Calculated properties

1. rhombohedral Fe1 Ni1 (R3̄m): DFT (PBE) calculated density 8.388 g/cc, average nearest-neighbor distance ⟨dNN⟩ 2.517 angstrom, unit-cell parameter a 2.517 angstrom, unit-cell parameter c 12.40 angstrom, minimum distance from Ni to any other atom 2.517 angstrom; vs measured: Fe1 Ni1 (tetrataenite, P4/mmm): density 8.275 g/cm³ (calculated from cell)
2. hexagonal Pd1 Sn1 (P6₃/mmc): DFT (PBEsol) density of states within about 0.2 eV of the Fermi energy 0.467 states/eV per atom, mean Fermi speed 8.106 10⁵ m/s
3. PdPt3Ni4Si8 (Pm), at 5 GPa: DFT (PBEsol) maximum first-shell Si–neighbour separation r_max 2.805 angstrom, volumetric strain -2.513 %
4. cubic Ba2 O6 Pb1 Ti1 (Fm3̄m): HSE06 hybrid DFT calculated smallest valence-to-conduction band gap at the same k-point 2.975 eV
5. cubic VFeSb, on the lattice of NbFeSb: WC highest spin magnetic moment among all atomic sites 0.088 μB, νH 0.212, longitudinal wave speed cL in a polycrystal 3.948 km s⁻¹, transverse acoustic velocity vT in polycrystalline form 2.385 km s⁻¹, Debye characteristic temperature from elastic data 303.7 K
6. cubic B1 F4 Ga1 S1 (F4̄3m): DFT (PBEsol) calculated density 3.690 g/cc, average nearest-neighbor distance ⟨dNN⟩ 1.831 angstrom, unit-cell parameter a 6.976 angstrom, average Ga-site bond length (16 nearest neighbors) 2.939 angstrom
7. wurtzite GaP (P63mc), +3% biaxial strain in the (0001) plane: DFT (PBE) (remark: doubtful) static dielectric constant κ 13; vs measured: unstrained GaP (zincblende, F-43m): static permittivity 11.1 (298 K)
8. face-centered cubic Pt: DFT (PBEsol) single-crystal elastic constant C44 95.37 GPa, νH 0.378, longitudinal wave speed cL in a polycrystal 4.327 km s⁻¹, transverse acoustic velocity vT in polycrystalline form 1.920 km s⁻¹, Debye characteristic temperature from elastic data 260.9 K; vs measured: C44 76.5 GPa (fcc), Poisson's ratio 0.38 (293 K), longitudinal speed of sound 4.15 km/s, transverse speed of sound 1730 m/s (293 K), Debye temperature 230 K (moderate-temperature value)
9. CrNbO4 (I-4m2): vdW-DF-C09 volume 12 Å³ per atom
10. hcp Pd (P63/mmc): rSCAN (remark: doubtful) mean Fermi speed 2.563 10⁵ m/s
11. tetragonal Al3 As2 N1 (I4̄m2): PBE+D3(BJ) single-crystal elastic constant C33 109.3 GPa, single-crystal elastic constant C44 56.22 GPa, νH 0.278, Vickers hardness HV from an empirical formula 7.310 GPa, longitudinal wave speed cL in a polycrystal 6.411 km s⁻¹, transverse acoustic velocity vT in polycrystalline form 3.557 km s⁻¹
12. Ga6Al2NAs7 (P3m1): r2SCAN meta-GGA (remark: doubtful: it includes the strain energy of another functional's geometry) heat of formation -0.4 eV/atom
13. cubic O6 Pb1 Sr1 Ti2 (Fm3̄m), on the lattice of BaSrTi2O6: MACE-MPA-0 (machine-learned potential) lowest Γ-point phonon frequency excluding acoustic modes (imaginary reported as negative) -185.3 cm-1
14. YScAlN3 (P3m1), -2.4% biaxial strain in the (10-10) plane: WC calculated electronic band gap 0.1 eV
15. CrFeB8 (P2/m), +2.4% biaxial strain in the (001) plane: DFT (PBEsol) volume 7 Å³ per atom
16. trigonal Hf1 O4 Sn1 (P3̄m1), at 2 GPa: DFT (PBE) calculated smallest valence-to-conduction band gap at the same k-point 2.366 eV